{"compound": "hydrolytic Si–Si cleavage by solvent water at a SiHF-Si edge position of the H-passivated Si10 cage mimicking Si(100)", "system": "in neat water with 3 additional explicit waters, associative route", "method": "ωB97M-V/SMD//B3LYP-D4", "remark": "this method missed its lab check", "gas-phase electronic part of the Gibbs energy barrier at 25 °C [kJ/mol]": 80.6, "continuum solvation part of the Gibbs energy barrier at 25 °C [kJ/mol]": -52.9, "zero-point part of the Gibbs energy barrier at 25 °C [kJ/mol]": 1.2, "thermal enthalpy part of the Gibbs energy barrier at 25 °C [kJ/mol]": 0.3, "entropic (-TΔS) part of the Gibbs energy barrier at 25 °C [kJ/mol]": 43.7}
{"compound": "Cl/InP(110) with 1.4 Cl atoms nm⁻² adsorbed on the originally clean surface", "system": "reaction 1/2 Cl2(g) → Cl(surface), A = 1.47 nm² per surface cell", "method": "RPBE//r²SCAN+rVV10", "remark": "r2SCAN+rVV10 missed its lab check on metals", "mean reaction energy (from zero up to this coverage) [eV]": -1.31}